Computed values

compound, symmetry, system, method, remark, result
cubic aluminum arsenide, "F-43m, #216", "As recoil, primary knock-on atom with 4 bonds to Al, initial kinetic energy 46.9 eV, directed along [-0.08 -1 -0.75], 33° from head-on with a bonded neighbor, aimed 0.6 Å wide of the As atom 4.0 Å ahead, one 144-atom simulation at 0 K", HSE06 on r²SCAN geometries, not checked against measurements, stored energy of the relaxed damage 12.64 eV
MoS2, -, "recoiling Mo atom, 2H polytype, bonded to 6 S, 150-atom cell at 0 K, at r2SCAN+rVV10's lattice, kicked along [0.69 0.31 -1 -0.51], 31° from pointing at a bonded neighbour, on a line that passes 1.2 Å from the S atom 2.1 Å ahead, one trajectory after a recoil of 22.6 eV", RPBE on r²SCAN geometries, not checked against measurements, stored energy of the relaxed damage 8.43 eV
tungsten disulfide, -, "W recoil, 2H, PKA with 6 S neighbours, 150 atoms, T = 0 K, r2SCAN+rVV10 lattice, direction [-0.32 1 -0.68 -0.47], 16° from the closest bond vector, passing 0.7 Å from the S atom 2.3 Å ahead", r²SCAN molecular dynamics, not checked against measurements, "E_stored (relaxed defects, E_PKA = 18.8 eV) 9.55 eV; E_stored (relaxed defects, E_PKA = 20.6 eV) 9.55 eV"
BN, F-43m, "recoiling B atom, bonded to 4 N, 184-atom cell at 0 K, kicked along [-1 0.15 0.55], 46° from pointing at a bonded neighbour, on a line that passes 0.7 Å from the N atom 2.9 Å ahead, one trajectory after a recoil of 97.2 eV", PBEsol on r²SCAN geometries, not checked against measurements, stored energy of the relaxed damage 14.86 eV
cubic gallium antimonide, "F-43m, #216", "Sb recoil, primary knock-on atom with 4 bonds to Ga, initial kinetic energy 13.1 eV, directed along [0.75 0.4 1], 54° from head-on with a bonded neighbor, aimed 1.4 Å wide of the Sb atom 4.1 Å ahead, one 144-atom simulation at 0 K", r2SCAN meta-GGA, not checked against measurements, stored energy of the relaxed damage 1.40 eV